Simulation summary

crystal	space group	functional	S-wave velocity of the polycrystalline material [km/s]	ΘD (elastic) [K]
Sr5S4Se	C2/m	PBEsol	2.910	319.2
Rb2Au2HfS4	C222	PBEsol	1.583	177.9
YScSbAsO8	I-4m2	HISS	3.618	515.1
Hg2PdCu3 intermetallic	P-3m1	PET-OMat-S (machine-learned potential)	1.084	147.1
scandium lanthanum oxide ScLaO3	C2/c	PBEsol	3.637	512.6
Cd2HgIn3Sb3S3	Cm	PBEsol	1.748	188.0
WRh2 intermetallic	Immm	HSE06	3.093	425.2
In2AlGaB2As6	P1	PBEsol	2.933	352.8
CsRbAuAs	Ama2	PBEsol	1.053	109.1
Ba2CaBi2 intermetallic	P-3m1	r2SCAN	1.202	114.7
Hf4SiGe3	Pm	PET-MAD-S 1.6 (machine-learned potential)	2.417	307.1
Ru4NiPd3P4	P-43m	PBEsol	3.179	443.0
potassium thallium lead iodide KTlPbI4	Cm	PET-OMat-S (machine-learned potential)	1.064	98.32
ZrRhNiCu intermetallic	Pmmm	PBEsol	2.967	412.2
Zn4CdS2Te3	Cm	PET-MAD-S 1.6 (machine-learned potential)	2.158	242.6
Al2GeO5	Cmcm	PBEsol	4.877	752.4
CsRb3Tl2Ag2Te4	Pm	PBEsol	1.165	116.3
Pd5Ni intermetallic	P4/mmm	r2SCAN	2.111	292.2
TaNbMo10	C2/m	PET-MAD-S 1.6 (machine-learned potential)	2.935	385.8
ruthenium carbide RuC2	Immm	PBEsol	4.728	753.8
AgCuGa2S2Te2	C2	HISS	2.164	249.2
barium lithium silver phosphide Ba4Li3AgP4	Imm2	MACE-MPA-0 (machine-learned potential)	2.477	277.6
indium aluminum gallium sulfide In2AlGaS4	P1	PBEsol	1.902	218.8
BaSrAl4S4Se4	C222	PET-OMat-S+D3(BJ) (machine-learned potential)	2.419	270.9